DFT results

We ran DFT (PBEsol) on N substituting for O (site 2 of 4) in CdZn3O4 (P3m1) (1 in 16) and found that its calculated electronic gap between occupied and empty levels is 0.000 eV.